Computed values

DFT (r2SCAN) gives Fe<sub>6</sub>SiB (No. 11) a formation energy from the elements of -0.1 eV/atom.
r²SCAN+rVV10 predicts that BiCuP2Se6 (R-3) has a formation energy from the elements of -0.2 eV/atom.
r²SCAN+rVV10 gives CuSnO3 (Cc) a formation energy from the elements of -1.4 eV/atom.
r²SCAN+U gives Cr<sub>2</sub>MoO<sub>6</sub> (No. 60) a formation energy from the elements of -2.1 eV/atom.
hybrid DFT (HSE06) predicts that LiCuMg6O8 (Fm-3m) has a formation energy from the elements of -2.4 eV/atom.
r²SCAN+rVV10 predicts that AlTiNS2 (Pmmn) has a formation energy from the elements of -1.4 eV/atom.
DFT (r2SCAN) predicts that CaTh<sub>2</sub>Sc (No. 59) has a formation energy from the elements of 0.1 eV/atom.
DFT (r2SCAN) predicts that Li<sub>5</sub>MgAl<sub>3</sub>TiF<sub>20</sub> (No. 35) has a formation energy from the elements of -3.6 eV/atom.
DFT (r2SCAN) gives Pt<sub>4</sub>Ge (No. 115) a formation energy from the elements of -0.1 eV/atom.
DFT (r2SCAN) predicts that Ba<sub>2</sub>GaSe<sub>3</sub> (No. 64) has a formation energy from the elements of -1.8 eV/atom.
DFT (r2SCAN) predicts that Sr<sub>2</sub>ZnI<sub>6</sub> (No. 162) has a formation energy from the elements of -1.5 eV/atom.
r²SCAN+rVV10 predicts that Ag<sub>5</sub>AlS<sub>4</sub> (No. 114) has a formation energy from the elements of -0.4 eV/atom.